First-principles data

Task: estimate the PBEsol on rescaled r²SCAN geometries (VASP) result for one O atom replacing one Si atom at the (5,3)-type triple Shockley SF on (0001) in SiC [P63mc, no. 186] (4H polytype, Zhdanov numbers counted towards the Si face, charge 0, relative to its hexagonal site in the bulk) (remark: not checked against measurements).
Answer: site energy (0.9 Å from the fault's middle towards the anion face, in cubic stacking) -0.001 eV and site energy (1.6 Å from the fault's middle towards the cation face, in hexagonal stacking) -0.010 eV

Q: What does PBEsol on rescaled r²SCAN geometries (VASP) give for S replacing Al at the coherent twin interface with (111) twin plane in Al [Fm-3m, no. 225] (relative to its site in the bulk) (remark: not checked against measurements; a lower structure may be missing)?
A: The site energy (0.0 Å from the fault's middle, in hexagonal stacking) is -0.165 eV and the site energy (2.3 Å from the fault's middle, in cubic stacking) is -0.051 eV.

Q: What does PBEsol on rescaled r²SCAN geometries (VASP) give for interstitial lithium at an intrinsic stacking fault on the (111) plane of C [Fd-3m, no. 227] (charge +1, relative to its lowest site in the bulk) (remark: not checked against measurements)?
A: The site energy (1.0 Å from the fault's middle, beside 6 C) is -0.976 eV.

Task: estimate the RPBE on rescaled PBEsol geometries result for the solute Zn on the (100) surface of Cu [Fm-3m] (unreconstructed, with the step along [011], on the vicinal (9 -1 1) surface with terraces 11.4 Å wide, one Zn per 7.6 Å of step, relative to Zn in place of a top-layer Cu atom in the terrace's middle) (remark: not checked against measurements).
Answer: site energy (in place of a step-edge Cu atom) -0.01 eV, site energy (in place of a top-layer Cu atom at the step's foot) 0.09 eV, site energy (attached to the step as an adatom, with the extra Cu atom at the bulk's energy) 0.11 eV and site energy (as an adatom on the terrace, with the extra Cu atom at the bulk's energy) 0.43 eV